gas-phase reaction Ni(EtCp)2 → Ni(EtCp)(CH3) + cyclo[C(CH2)CHCHCHCH] by transition-state theory on r2SCAN-D4//PBE0-D3(BJ) with Lindemann falloff (remark: the same calculation in ωB97M-V missed its lab check on main-group rates; the saddle lies below the separated products; a bond opens before this saddle, over an unknown barrier) => lg(k_upper / s⁻¹) at 300 °C, 100 Pa of N2 -9.2
melt-quenched amorphous InGaZnO4 (quench rate 3 K/ps), O atom (bonded to 1 In and 2 Ga; 3.33 Å from the defect) at interstitial H (charge -1; as a hydroxyl; nearest metals Zn at 2.4 Å, Ga at 2.5 Å, In at 2.6 Å, In at 2.7 Å and Zn at 3.0 Å) by r²SCAN (remark: not checked against measurements; a learned potential made the glass; it may ionize in a larger cell; metals trap two of the electrons, and in HSE06 such forms are almost never as stable as charge +1; includes a lasting rearrangement of the glass; without the cell's charged background, about 0.2 eV higher per unit of positive charge; with the core hole its sign may differ) => initial-state ΔBE(O 1s) vs. the O mean in the defect-free film 0.09 eV, initial-state contribution to the O 1s binding energy shift, referenced to the same atom with no defect present -0.03 eV
polar orthorhombic ZrO2 (space group Pca2_1) with 6.25% of the cations replaced by Sc and 3.12% of the anions replaced by F, zero pressure, one Zr30Sc2O62F2 SQS by LDA => orientationally averaged static dielectric constant, clamped cell 23.8, ε_a at fixed strain (static, long axis) 20.7, κ along b (static, fixed strain) 25.5, ε_33^S (static, polar axis c) 25.1
Cd-doped rocksalt ZnO with 8.33% of the cation sites substituted, zero pressure, one Zn44Cd4O48 SQS by r2SCAN+rVV10 (remark: the same calculation in HSE06 missed its lab check) => calculated E_gap (counting any defect levels) 1.26 eV
ZrCo2Si2 [I4/mmm, no. 139], (100) single crystal, transport along [010], fully diffuse surface scattering (p = 0) by r2SCAN + a Boltzmann size-effect model (remark: not checked against measurements; its bulk resistivity comes from a calculation that missed its lab check) => resistivity of a 5 nm wide square wire at 295 K 52.5 μΩ·cm, resistivity of a 10 nm wide square wire at 295 K 35.4 μΩ·cm, resistivity of a 20 nm wide square wire at 295 K 26.1 μΩ·cm
free-standing ZrO2 slab (parent phase: polar orthorhombic Pca21, orientation: (001), cation layers: 6), polar axis along c, 1 × (O → 2 F) per face per 27 Å² cell, face polarity as cut by r2SCAN+rVV10 (remark: not checked against measurements; the film left that phase as it relaxed, and what it became depends on the search) => percentage change from bulk in the separation of cation layers 1 and 2 (labelled from the positively polarised face) 4.4 %, percentage change from bulk in the separation of cation layers 2 and 3 (labelled from the positively polarised face) 3.5 %, percentage change from bulk in the separation of cation layers 3 and 4 (labelled from the positively polarised face) 3.6 %, percentage change from bulk in the separation of cation layers 4 and 5 (labelled from the positively polarised face) 3.5 %, percentage change from bulk in the separation of cation layers 5 and 6 (labelled from the positively polarised face) 4.4 %
Zr2Si [I4/mcm], 0.2 at.% excess Si by RPBE + transition-state theory with r2SCAN vibrations (remark: the same calculation in r2SCAN missed its lab check on diffusion in compounds; a lower path may exist) => local Arrhenius slope −k_B ∂ln D/∂(1/T) at 300 °C for net-transport, non-tracer D of Zr along c 3.61 eV, log₁₀(D_c / cm² s⁻¹) for net Zr transport at 100 °C (non-tracer) -52.8, log₁₀(D_c / cm² s⁻¹) for net Zr transport at 300 °C (non-tracer) -35.7, log₁₀(D_c / cm² s⁻¹) for net Zr transport at 400 °C (non-tracer) -31.0
CH3C adsorbate layer on the Si termination of TiSi(210) (axis convention b < c < a), slab area 0.97 × 10⁻¹⁴ cm² per cell by rev-vdW-DF2 (remark: not checked against measurements) => average formation energy per adsorbed species at 7.2 per square nanometre, relative to CH4 and H2 in the gas phase 1.99 eV, average formation energy per adsorbed species at 8.2 per square nanometre, relative to CH4 and H2 in the gas phase 2.04 eV
chlorinated monoclinic HfO2(-111), with 9.2 Cl per nm², reaction Hf* + Cl* + HCOOH(g) → Hf(HCOO)* + HCl(g) at a top Hf atom (originally bonded to 4 O and 3 Cl), 1.31 nm² cell by HSE06-D3(BJ)//r2SCAN+rVV10 (remark: not checked against measurements; a state may be metastable; includes the strain of a crowded layer; may include a rearrangement of the surface) => ΔE of ligand uptake -0.49 eV
Ir adatom on fcc Ir(100), unreconstructed by PBEsol (remark: not checked against measurements) => formation energy referenced to the bulk 0.97 eV
HfZrO4 [P2_1, no. 4], Zn_Hf, alloy with an ordered atomic arrangement by HSE06 (remark: this charge state isn't settled) => nearest-neighbour Zn–O distance, charge state +2 1.93 angstrom, off-center distance of the Zn dopant, charge state +2 0.59 angstrom, nearest-neighbour Zn–O distance, charge state 0 1.93 angstrom, off-center distance of the Zn dopant, charge state 0 0.32 angstrom, nearest-neighbour Zn–O distance, charge state -2 2.00 angstrom, off-center distance of the Zn dopant, charge state -2 0.25 angstrom
Zr(NMe2)4 adsorbed on bare NiSi(010), in the setting Pnma, whose b is the shortest axis, coverage 0.44 per nm², intact by vdW-DF2 (remark: not checked against measurements; partly dissociated, with a bond stretched by over 18%; the thin slab distorts; the surface is metastable, as it has a lower form) => E_ad (negative values indicate attraction to the surface) -1.98 eV